r2SCAN run on monoclinic Ag2In2GeS6 [Cc] finished: powder d_eff = 6.82 pm/V, largest second-harmonic generation d coefficient for all-parallel polarisations = 8.15 pm/V, Miller's delta = 0.054 pm/V
r2SCAN run on cubic RbMgBO3 [P2_13] finished: powder d_eff = 0.23 pm/V, largest second-harmonic generation d coefficient for all-parallel polarisations = 0.31 pm/V, refraction index = 1.571, Miller's delta = 0.071 pm/V
r2SCAN run on cubic AgSc5S8 [F-43m] finished: powder d_eff = 12.8 pm/V, largest second-harmonic generation d coefficient for all-parallel polarisations = 17.4 pm/V, refraction index = 2.573, Miller's delta = 0.072 pm/V
r2SCAN run on LaBiCu2O2S2 [P4mm] finished: powder d_eff = 70.5 pm/V, largest second-harmonic generation d coefficient for all-parallel polarisations = 79.0 pm/V, Miller's delta = 0.159 pm/V
r2SCAN run on gamma-Cu3SbS3 finished: powder d_eff = 12.1 pm/V, largest second-harmonic generation d coefficient for all-parallel polarisations = 16.6 pm/V, Miller's delta = 0.021 pm/V
r2SCAN run on Zn2NF [Pna21] finished: powder d_eff = 0.95 pm/V, largest second-harmonic generation d coefficient for all-parallel polarisations = 1.56 pm/V, Miller's delta = 0.070 pm/V
r2SCAN run on monoclinic LiTlHPO3 [C2] finished: powder d_eff = 2.51 pm/V, largest second-harmonic generation d coefficient for all-parallel polarisations = 3.59 pm/V, Miller's delta = 0.191 pm/V
r2SCAN run on orthorhombic AlAsS4 [I222] finished: powder d_eff = 8.89 pm/V, largest second-harmonic generation d coefficient for all-parallel polarisations = 12.1 pm/V, Miller's delta = 0.251 pm/V
r2SCAN run on defect chalcopyrite CdIn2Te4 [I-4] finished: powder d_eff = 80.4 pm/V, largest second-harmonic generation d coefficient for all-parallel polarisations = 110 pm/V, Miller's delta = 0.194 pm/V
r2SCAN run on PbAl2O4 [Ama2] finished: powder d_eff = 1.46 pm/V, largest second-harmonic generation d coefficient for all-parallel polarisations = 3.35 pm/V, Miller's delta = 0.098 pm/V
r2SCAN run on La2Cu2O2TeSe [P4mm] finished: powder d_eff = 2.75 pm/V, largest second-harmonic generation d coefficient for all-parallel polarisations = 3.38 pm/V, Miller's delta = 0.010 pm/V
r2SCAN run on tetragonal Sr2Ag2SeSF2 [P4mm] finished: powder d_eff = 1.40 pm/V, largest second-harmonic generation d coefficient for all-parallel polarisations = 1.67 pm/V, Miller's delta = 0.024 pm/V
r2SCAN run on monoclinic stannous phosphite [Cc] finished: powder d_eff = 1.82 pm/V, largest second-harmonic generation d coefficient for all-parallel polarisations = 2.45 pm/V, Miller's delta = 0.118 pm/V
r2SCAN run on tetragonal ordered Mg0.5Zn0.5SiAs2 [I-4] finished: powder d_eff = 66.7 pm/V, largest second-harmonic generation d coefficient for all-parallel polarisations = 91.2 pm/V, Miller's delta = 0.095 pm/V
r2SCAN run on tetragonal ZnAl2GeN4 [I-42m] finished: powder d_eff = 1.95 pm/V, largest second-harmonic generation d coefficient for all-parallel polarisations = 2.66 pm/V, Miller's delta = 0.034 pm/V
r2SCAN run on tetragonal La2Ag2O2SeS [P4mm] finished: powder d_eff = 1.63 pm/V, largest second-harmonic generation d coefficient for all-parallel polarisations = 2.00 pm/V, Miller's delta = 0.010 pm/V
r2SCAN run on tetragonal lanthanum(III) molybdate [P-42_1m] finished: powder d_eff = 1.62 pm/V, largest second-harmonic generation d coefficient for all-parallel polarisations = 2.22 pm/V, Miller's delta = 0.158 pm/V
r2SCAN run on TlSb4F13 [I-4] finished: powder d_eff = 0.18 pm/V, largest second-harmonic generation d coefficient for all-parallel polarisations = 0.25 pm/V, Miller's delta = 0.033 pm/V
r2SCAN run on SrO3 [Aea2] finished: powder d_eff = 1.62 pm/V, largest second-harmonic generation d coefficient for all-parallel polarisations = 3.45 pm/V, Miller's delta = 0.253 pm/V
r2SCAN run on zinc-blende GaAs [F-43m] finished: powder d_eff = 94.7 pm/V, largest second-harmonic generation d coefficient for all-parallel polarisations = 129 pm/V, refraction index = 3.41, Miller's delta = 0.079 pm/V [experiment: refractive index 3.3 (below the gap)]
r2SCAN run on fresnoite (Ba2TiSi2O8) finished: powder d_eff = 2.98 pm/V, largest second-harmonic generation d coefficient for all-parallel polarisations = 3.43 pm/V, Miller's delta = 0.295 pm/V
r2SCAN run on hexagonal silicon diphosphate [P6_3/m] finished: powder d_eff = 0.00 pm/V, largest second-harmonic generation d coefficient for all-parallel polarisations = 0.00 pm/V
r2SCAN run on hexagonal thallous arsenate [P6_3] finished: powder d_eff = 4.11 pm/V, largest second-harmonic generation d coefficient for all-parallel polarisations = 9.95 pm/V, Miller's delta = 0.120 pm/V
r2SCAN run on trigonal LiMgAlF6 [P321] finished: powder d_eff = 0.01 pm/V, largest second-harmonic generation d coefficient for all-parallel polarisations = 0.01 pm/V, Miller's delta = 0.011 pm/V
r2SCAN run on tetragonal Ca4P2Te [I-42d] finished: powder d_eff = 4.27 pm/V, largest second-harmonic generation d coefficient for all-parallel polarisations = 5.84 pm/V, Miller's delta = 0.015 pm/V
r2SCAN run on orthorhombic silver gallate [Pna2_1] finished: powder d_eff = 47.6 pm/V, largest second-harmonic generation d coefficient for all-parallel polarisations = 116 pm/V, Miller's delta = 0.887 pm/V
r2SCAN run on orthorhombic LaGaOS2 [Pca2_1] finished: powder d_eff = 4.04 pm/V, largest second-harmonic generation d coefficient for all-parallel polarisations = 7.67 pm/V, Miller's delta = 0.047 pm/V
r2SCAN run on Ag2BeSiSe4 [I-4] finished: powder d_eff = 20.7 pm/V, largest second-harmonic generation d coefficient for all-parallel polarisations = 28.2 pm/V, Miller's delta = 0.102 pm/V
r2SCAN run on C2H6N4O4PRb [Fdd2] finished: powder d_eff = 0.82 pm/V, largest second-harmonic generation d coefficient for all-parallel polarisations = 1.23 pm/V, Miller's delta = 0.220 pm/V
r2SCAN run on monoclinic BaW2TeO9 [P2_1] finished: powder d_eff = 1.75 pm/V, largest second-harmonic generation d coefficient for all-parallel polarisations = 3.07 pm/V, Miller's delta = 0.055 pm/V
r2SCAN run on rhombohedral ZnIn2TiO6 [R3] finished: powder d_eff = 5.07 pm/V, largest second-harmonic generation d coefficient for all-parallel polarisations = 7.28 pm/V, Miller's delta = 0.090 pm/V
r2SCAN run on CdIn2Se4 [I-42m] finished: powder d_eff = 34.3 pm/V, largest second-harmonic generation d coefficient for all-parallel polarisations = 46.8 pm/V, Miller's delta = 0.176 pm/V